Calculations on an iron atom occupying a tin lattice site (Fe_{Sn}) in cassiterite (SnO2) (charge -1, spin 5/2, about D2h symmetry, nucleus: Sn with 6 O at 2.06 to 2.07 Å, 5.86 Å from the atom with the most spin, mean of 4 alike) with HSE (remark: the isotropic part lacks core polarization) yield a smallest-magnitude principal value of the ¹¹⁹Sn hyperfine tensor of 0.43 MHz, a principal ¹¹⁹Sn hyperfine coupling constant of intermediate magnitude of 0.81 MHz and a largest-magnitude principal value of the ¹¹⁹Sn hyperfine tensor of 0.87 MHz.